dissociation of adsorbed MoOCl₄ into adsorbed MoCl₄ and O on Zn-precovered Mo(110) (14.3 Zn atoms per nm²), 1.12 nm² cell by harmonic transition-state theory on RPBE//rev-vdW-DF2 (remark: only an estimate, as no saddle converged; may be too fast, as any rise to the separated fragments isn't counted) -> log10 of the forward rate coefficient in s⁻¹ at 200 °C -5.7, log10 of the forward rate coefficient in s⁻¹ at 300 °C -2.5, log10 of the forward rate coefficient in s⁻¹ at 400 °C -0.2, base-10 logarithm of the reactive sticking coefficient at 300 °C -11.2